NaAuC2 [P-6m2] by DFT-PBEsol → incompressibility 41 GPa
Si3C2 [Imm2] by DFT-r2SCAN → enthalpy of formation -0.06 eV atom⁻¹